With DFT-PBE, we obtain for NaCs₂Cl₃ (space group P3̄m1) a calculated min. direct gap of 4.806 eV.
With hybrid DFT (HSE06), we obtain for BaSrZrTiO6 (space group F-43m) a calculated min. direct gap of 3.888 eV.